First-principles data

[RPBE-D3(0) on r²SCAN+rVV10 geometries] isolated N atom on unsupported graphene containing an SW(55-77) defect (remark: barely checked against measurements; bonds of the sheet break open; new bonds form within the sheet): deepest-site energy referenced to half the gas-phase N₂ energy, negative if favorable = 1.70 eV, ΔE vs a pristine-sheet adatom (deepest site) = -2.68 eV